We ran r2SCAN on La6Ru2Zn (C2/m) and found that its separation of the closest pair of atoms is 2.415 Å.
We ran r2SCAN+SOC on HfZr9Ga6O2 (P1) (far pair) and found that its near-Fermi-level density of states (DOS, window half-width ≈ 0.4 eV) is 0.541 states/eV per atom.
We ran r2SCAN+rVV10 on a neutral Si vacancy (site 2 of 5) in Ge2Si9C (Cm) (48-atom cell) and found that its computed energy gap between occupied and unoccupied states is 0.000 eV.
When Mg2TaPt3 (P4/mmm) is calculated with LDA, the near-Fermi-level density of states (DOS, window half-width ≈ 0.4 eV) is 0.406 states/eV per atom.
When Rb2NaMnH6 (P-3m1) is calculated with r2SCAN+SOC, the computed VBM–CBM gap is 0.60 eV.
We ran LDA on an Au2Ag(0 0 1) slab (I4/mmm) (6.1 Å film) and found that its near-Fermi-level density of states (DOS, window half-width ≈ 0.2 eV) is 0.326 states/eV per atom.
When the Bi_Se defect (site 3 of 6) in NbWMoSe6 (Cm) (1 in 18) is calculated with rev-vdW-DF2, the near-Fermi-level density of states (DOS, window half-width ≈ 0.4 eV) is 0.375 states/eV per atom.
When an InCuGa2O4(11-20) slab (P-6m2) (6.0 Å film) is calculated with HSE06 (remark: doubtful: the cells may differ in a second way, such as a distortion that only some of them made, so their differences needn't come from the stated change), the computed smallest valence-to-conduction band gap at the same k-point is 0.529 eV.
When MgScTiS4 (Imma) is calculated with HSE06, the near-Fermi-level density of states (DOS, window half-width ≈ 0.4 eV) is 0.003 states/eV per atom and the maximum atom-resolved spin moment is 0.873 Bohr magnetons.
When a (11-20)-cut slab of Mg3Pd (about 12 Å thick, with Au for the outermost Mg) is calculated with HISS, the computed VBM–CBM gap is 0.00 eV.
We ran r2SCAN on GeSi5 (R3) and found that its computed maximum bandgap in the neighbourhood of the Fermi energy is 0.601 eV and its computed energy gap between occupied and unoccupied states is 0.601 eV.
We ran DD-RSH-CAM on the Te_Ga defect in hexagonal InGaO3 (P63/mmc) (12.5% Te) (remark: doubtful: the k-mesh, or the interpolation on it, may be too coarse) and found that its computed maximum bandgap in the neighbourhood of the Fermi energy is 2.493 eV, its M_tot per cell is 0.500 Bohr magnetons and its maximum atom-resolved spin moment is 0.216 Bohr magnetons. Measurements on undoped InGaO3 (β-Ga2O3 type, C2/m) find a band gap of 3.3 eV (approximate).
When HfAu2Zn (Fm-3m) is calculated with HSE06, the near-Fermi-level density of states (DOS, window half-width ≈ 0.2 eV) is 0.334 states/eV per atom and the mean magnitude of the group velocity on the Fermi surface is 8.517 10⁵ m/s.
We ran AM05 on La2CoGe2 (C2/m) and found that its near-Fermi-level density of states (DOS, window half-width ≈ 0.4 eV) is 0.858 states/eV per atom.
When a Zn2AlNO2(1 0 0) slab (Cmc21) (9.5 Å film) is calculated with PBEsol+D3(BJ), the electron affinity is 3.68 eV.
When the Co_Ir defect in CrFe4Ir (F-43m) (1 in 4) is calculated with MACE-MPA-0 (machine-learned potential), the substitution energy is 0.85 eV.
We ran MACE-MPA-0+D3(BJ) (machine-learned potential) on an isolated sheet of ordered Hf0.5Zr0.5S2 (C2/m) (2 layers) and found that its cleavage energy E_cl is 0.40 J m-2.
When the Va_Al^× defect in Ti2Cu3Al (P63/mmc) (36-atom cell, from the pure elements) is calculated with PET-OMat-S (machine-learned potential), the E_form is 2.34 eV.
When Sc2Cu2Sn (Cmmm) is calculated with r2SCAN, the a is 4.183 Å, the b is 13.16 Å, the cell length c is 3.298 Å, the theoretical density is 6.140 g cm⁻³, the mean distance to the closest neighbouring atom is 2.603 Å and the separation of the closest pair of atoms is 2.446 Å.
When Hg2AlIn7Sb8Te2 (Pm) is calculated with N12, the heat of formation is -0.06 eV atom⁻¹.
We ran PBEsol on Ru substituting for Fe (site 2 of 2) in Mn3Fe4 (R3) (1 in 20) (remark: doubtful: the cells may differ in a second way, such as a distortion that only some of them made, so their differences needn't come from the stated change) and found that its substitution energy is 0.42 eV.
We ran rVV10 on the Cl_Se defect (site 2 of 4) in TaPt3Se8 (P-3m1) (1 in 24) and found that its near-Fermi-level density of states (DOS, window half-width ≈ 0.4 eV) is 0.404 states/eV per atom.
When the Y_Ca defect in β-CaB2H8 (P42/m) (1 in 4) is calculated with M06-SX, the computed maximum bandgap in the neighbourhood of the Fermi energy is 5.285 eV, the computed energy gap between occupied and unoccupied states is 1.147 eV, the M_tot per cell is 1 Bohr magnetons and the maximum atom-resolved spin moment is 0.560 Bohr magnetons.
We ran PBEsol on Cd2Zn4STe5 (P1) and found that its computed maximum bandgap in the neighbourhood of the Fermi energy is 0.753 eV and its computed energy gap between occupied and unoccupied states is 0.753 eV.